Calculated properties

hydrogen-covered germanium (001) 2×1 surface, neutral Se atom on Ge's site, 1.28 nm² slab cell by r2SCAN+rVV10 (remark: includes a rearrangement of the surface) -> mean Se–host bond length ⟨d⟩ at a site in the outermost atomic layer 2.56 angstrom, mean Se–host bond length in the third atomic layer (under a dimer row) 2.49 angstrom